Compound & Space group & Theory & Remark & Result \\
\hline
PrGdV2O8 & I-4m2 & r2SCAN & - & shortest V–O bond length 1.71 Å; shortest Gd–O bond length 2.38 Å; shortest Pr–O bond length 2.41 Å \\
VCrB3 & Cmcm & r2SCAN & - & volume 8.2 Å³/atom \\
C2H5ClN6PbS & P21/c & r²SCAN+rVV10 & - & main component Vzz of the EFG tensor at Cl 3.11 ×10²¹ V/m²; η of the EFG at Cl 0.68; Cl quadrupolar coupling constant CQ (absolute value) 6.15 MHz; Cl NQR frequency ν_NQR (highest line) 3.30 MHz \\
Ca5In2N4 & Cmce & r2SCAN & - & main component Vzz of the EFG tensor at In 12.1 ×10²¹ V/m²; η of the EFG at In 0.57; In quadrupolar coupling constant CQ (absolute value) 227 MHz; In NQR frequency ν_NQR (highest line) 36.8 MHz \\
Hf3Zn3C & Fd-3m & r2SCAN & metallic, and in good metals electrons carry most of the heat & K/μ 1.54; compressional wave velocity 4.88 km/s; transverse acoustic velocity 2.87 km/s; average elastic wave velocity vm 3.19 km/s; Debye characteristic temperature 380 K; lower limit of lattice thermal conductivity 0.95 W/(m K) \\
LaPtSiN & P4/nmm & r2SCAN & - & Im ε_inter at ħω = 3 eV 7.0; Im ε_inter at ħω = 5 eV 7.6 \\
La2GdMg3Ir2Pd & Amm2 & r2SCAN & - & per-atom electron population of the occupied Gd(4f) states 7.1; normalized first moment of the occupied Gd 4f projected density of states about EF -5.30 eV; per-atom electron population of the occupied Ir(5d) states 8.2; normalized first moment of the occupied Ir 5d projected density of states about EF -2.38 eV; per-atom electron population of the occupied Pd(4d) states 9.5; normalized first moment of the occupied Pd 4d projected density of states about EF -3.40 eV \\
AgAu2SnTe4 & I-42m & r²SCAN+rVV10 & - & density of states at the Fermi level with spin-orbit coupling 0.44 per eV per atom \\